First-principles data

The reaction SiH2Cl2(g) → SiH2Cl* + Cl* (dissociative adsorption) at the two atoms of the upper terrace's last dimer (bare Si and bare Si) on stepped silicon (001)-(2×1) surface, rebonded SB edge structure, all other surface sites capped by H (4.73 nm² supercell) was studied in rev-vdW-DF2//r²SCAN+rVV10 (remark: r2SCAN+rVV10 missed its lab check on barriers), where its Ea (relative to the adsorbed state) equals 0.10 eV, its transition state energy with respect to the isolated reactants equals -0.22 eV, its reverse activation barrier Ea(rev) equals 1.93 eV and its overall kinetic barrier (largest cumulative energy climb between any state and a later one) equals 0.10 eV.

Within r²SCAN+rVV10, the reaction C3H9OSi* + H* → C3H10OSi at a full inhibitor layer of hexamethyldisilazane (bound by SiMe3(NHSiMe3) + H* → SiC3H9* + SiC3H11N; 0.7 per nm²) on methylated amorphous SiO2 with 2.8 × 10¹⁴ Si-CH3/cm² and 1.4 × 10¹⁴ OH/cm² (SiOCH model) (surface cell area 1.45 nm²) (remark: this method missed its lab check on layers' densities and losses; from a constrained structure, not a true saddle; one patch of a glass that a learned potential made; the products lie above the transition state; the saddle may be that of another motion; the slab may have a lower form) is found to have an energy barrier to reaction of 5.67 eV.